At the hybrid DFT (HSE06) level, a complex of a Be-for-Ga substitution and a Ga-site vacancy (Be_Ga–V_Ga) in GaN (gallium(III) nitride) (charge -1, spin 3/2, about C1 symmetry, nucleus: Ga with 4 N at 1.93 to 1.96 Å, 1.93 Å from the atom with the most spin) (remark: the isotropic part lacks core polarization) shows an isotropic ⁶⁹Ga hyperfine coupling a of -39.8 MHz and an axial ⁶⁹Ga hyperfine coupling b (A∥ = a + 2b) of 0.62 MHz. At the r²SCAN on HSE06 geometries level, a Se-for-O substitution (Se_O) in beta-gallia in C2/m (charge +1, spin 1/2, on the O site with 3 Ga at a mean 1.91 Å, about C1 symmetry, nucleus: Ga with 3 O at 1.81 to 1.83 Å and 1 Se at 2.32 Å, 2.32 Å from the atom with the most spin) (remark: this charge is never the stable one; the isotropic part lacks core polarization; in a test radical the isotropic part was over 25% off the all-electron value) shows an isotropic ⁶⁹Ga hyperfine coupling a of -41.8 MHz and an axial ⁶⁹Ga hyperfine coupling b (A∥ = a + 2b) of -1.62 MHz.